Calculated properties

compound, functional, energy from the start [eV]
"Si: the Si(001) surface with 1 Cl, 1 P and 4 H added, structure b8e4c5", PBEsol, -4.58